r²SCAN+rVV10 on rev-vdW-DF2 geometries run on clean Cu(111) single-crystal surface, ordered monolayer of the thiol C8H18S (R-SH → RS* + ½ H2, R = octyl), grafting density 3.64 molecules/nm², 1 per simulation cell (remark: this kind of calculation missed its lab check; without the metal adatoms that real thiolates bind; such changes were mostly too negative) finished: change in work function on coating = -1.05 eV